Calculated properties

Task: estimate the r2SCAN+U result for RbMnGaF6 in P312.
Answer: electrons per atom (filled shells, Rb 4p) 6.0, band centre from the valence band top (filled shells, Rb 4p) -8.81 eV, electrons per atom (filled shells, Mn 3d) 5.1, band centre from the valence band top (filled shells, Mn 3d) -1.56 eV, electrons per atom (filled shells, Ga 4s) 0.4 and band centre from the valence band top (filled shells, Ga 4s) -7.10 eV